Computed values

| Compound | Space group | Case | Functional | Remark | Result |
|---|---|---|---|---|---|
| ordered GaTe0.25S0.75 | P3m1 | As_Te defect, 1-in-4 replacement | HSE06+D3(BJ) | doubtful: it includes the strain energy of another functional's geometry | ΔE_sub 0.44 eV |
| Hf2PbSrO6 | Amm2 | - | HSE06 | - | unit cell dimension a 4.138 Å; b-axis length 8.216 Å; c-axis lattice parameter 8.241 Å |